{"formula": "SrTiTeO6", "sg": "P-31c", "xc": "HSE06", "computed bandgap energy [eV]": 4.38}
{"formula": "AgBi3(141) surface", "sg": "Imm2", "xc": "r2SCAN+D4", "surface energy [J/m^2]": 0.43}
{"formula": "Y2CuGe3", "sg": "Fmmm", "xc": "r2SCAN+rVV10", "incompressibility [GPa]": 96}
{"formula": "NaCaMgAlSi4O12", "sg": "C2", "xc": "r2SCAN+rVV10", "magnetic moment per atom [Bohr magnetons per atom]": 0.00}
{"formula": "Lu2GeTe", "sg": "R-3m", "case": "(10-14) surface", "xc": "r2SCAN+rVV10", "E_vac − EF [eV]": 4.05}
{"formula": "ordered V3Ge0.5Si0.5(210) surface", "sg": "Pm-3", "xc": "r2SCAN", "E_vac − EF [eV]": 4.24}
{"formula": "CuInSnS4", "sg": "Imma", "xc": "r2SCAN", "magnetic moment per atom [Bohr magnetons per atom]": 0.00}
{"formula": "ordered In0.875Al0.125As", "sg": "F-43m", "case": "iron at an interstitial site (Fe_i)", "xc": "the study of a defect (r2SCAN+rVV10, against HSE06's band edges)", "defect formation energy at mid-gap under the most favorable growth conditions [eV]": 1.72, "energy to form the interstitial from its elemental reservoir at a mid-gap Fermi level [eV]": 1.72}
{"formula": "Mo5B3", "sg": "I4/mcm", "xc": "r2SCAN", "mass per unit volume [g cm⁻³]": 9.05, "formation energy with respect to competing phases [meV/atom]": 24, "E_coh per atom [eV/atom]": 6.21, "DOS at the Fermi level [per eV per atom]": 0.48}
{"formula": "Mg8Ga16Si7CAs32", "sg": "I-42m", "xc": "r2SCANh", "magnetic moment per atom [Bohr magnetons per atom]": 0.00}
{"formula": "Fe2CoSn", "sg": "F-43m", "case": "(100) surface", "xc": "r2SCAN", "surface energy [J/m^2]": 1.12}
{"formula": "Y3Fe2Ga3O12", "sg": "Ia-3d", "xc": "r2SCAN+U", "V/N [Å3/atom]": 11.8}